Calculations on the C_Zn defect in zinc-blende ZnS [F-43m] with DD-RSH-CAM (remark: a further charge may be stable) yield a maximum stable charge state, q_max of 2 e.
With DD-RSH-CAM, we obtain for the S_Sb defect in Al8SbAs7 [F-43m] (an ordered alloy) (remark: this method missed its lab check) a maximum stable charge state, q_max of 1 e and a lowest stable charge state of 0.00 e.
With DD-RSH-CAM, we obtain for the Na_In defect in InAl3P4 [P-43m] (an ordered alloy) a maximum stable charge state, q_max of 1 e and a lowest stable charge state of -2 e.
With DD-RSH-CAM, we obtain for the Li_i defect in ScAl7N8 [Cm] (an ordered alloy) (remark: a lower state may be missing; the carriers may be the host's own; a further charge may be stable; this method missed its lab check) a maximum stable charge state, q_max of 1 e and a lowest stable charge state of 0.00 e.
With DD-RSH-CAM, we obtain for the K_Ba defect in tetragonal BaTiO3 [P4mm] (remark: the perfect host is probably unstable at 0 K; a further charge may be stable; this method missed its lab check) a maximum stable charge state, q_max of 1 e and a lowest stable charge state of -1 e.
Calculations on the Cr_Al defect in Ga7AlAs8 [F-43m] (an ordered alloy) with HSE (remark: this method missed its lab check) yield a maximum stable charge state, q_max of 1 e and a lowest stable charge state of -1 e.
With HSE, we obtain for Sn on Se's site in Ge4Se3S [P-1] (an ordered alloy, on the 2i site with 3 Ge neighbours at a mean 2.57 Å) (remark: a further charge may be stable) a maximum stable charge state, q_max of 4 e.
With DD-RSH-CAM, we obtain for the Cl_i defect in galena (PbS) (remark: a lower state may be missing; the guest may have taken a host atom's site; this method missed its lab check) a maximum stable charge state, q_max of 1 e.
With DD-RSH-CAM, we obtain for vanadium (V, which isn't a vacancy) on Sr's site in cubic SrTiO3 [Pm-3m] (remark: this method missed its lab check) a maximum stable charge state, q_max of 3 e and a lowest stable charge state of -1 e.
Calculations on the Pb_Al defect in YAl3N4 [Cm] (an ordered alloy, on the 2a site with 4 N neighbours at a mean 1.96 Å) with DD-RSH-CAM (remark: this method missed its lab check) yield a maximum stable charge state, q_max of 1 e.
Calculations on the Ti_Ga defect in GaAlSb2 [P-4m2] (an ordered alloy) with HSE (remark: this method missed its lab check) yield a maximum stable charge state, q_max of 0.00 e and a lowest stable charge state of -1 e.
Calculations on the Bi_Zn defect in Zn4SeS3 [P-43m] (an ordered alloy) with HSE yield a maximum stable charge state, q_max of 1 e and a lowest stable charge state of -1 e.
With HSE, we obtain for the Te_P defect in GaAl3P4 [P-43m] (an ordered alloy) (remark: a further charge may be stable; this method missed its lab check) a maximum stable charge state, q_max of 1 e and a lowest stable charge state of 0.00 e.
Calculations on the Pb_Hf defect in zircon-type HfSiO4 with HSE (remark: a further charge may be stable) yield a maximum stable charge state, q_max of 0.00 e and a lowest stable charge state of -2 e.
Calculations on the Pd_i defect in Mg3CdTe4 [P-43m] (an ordered alloy) with DD-RSH-CAM (remark: a lower state may be missing; this method missed its lab check) yield a maximum stable charge state, q_max of 1 e and a lowest stable charge state of 0.00 e.
Calculations on the Zn_Sb defect in BiSbTe3 [P2/m] (an ordered alloy) with DD-RSH-CAM (remark: this method missed its lab check) yield a maximum stable charge state, q_max of 0.00 e and a lowest stable charge state of -1 e.
Calculations on Pd on Ga's site in zinc-blende GaP [F-43m] with HSE yield a maximum stable charge state, q_max of 1 e.
Calculations on the Au_i defect in fluorite CaF2 with HSE (remark: a lower state may be missing; the guest may have taken a host atom's site; a further charge may be stable; the carriers may be the host's own; a charge may not be stable; this method missed its lab check) yield a maximum stable charge state, q_max of 3 e.
Calculations on a nearest-neighbor Cl_Se–Cl_Se pair on opposite sides of a free-standing 2H-WSe2 monolayer with HSE yield a highest thermodynamically stable charge state of 2 e and a most negative stable charge state of -1 e.
Calculations on the Gd_Mg defect in MgZn7Se8 [F-43m] (an ordered alloy) with r2SCAN with HSE06 band edges (remark: this method missed its lab check) yield a maximum stable charge state, q_max of 1 e and a lowest stable charge state of 0.00 e.